Simulation summary

formula	system	theory	remark	smallest interatomic distance between non-bonded adsorbate Si and surface Cl atoms [Å]	largest change in silicon-silicon bond length on adsorption [Å]	largest change in d(Si–H) from the free to the adsorbed molecule [Å]
Si2H6 on Cl-terminated Si(111), all top-layer Si dangling bonds capped by Cl	0.87 intact molecules per nm²	r²SCAN+rVV10	at best metastable, as a reacted form is lower in r2SCAN+rVV10	3.69	0.005	-0.001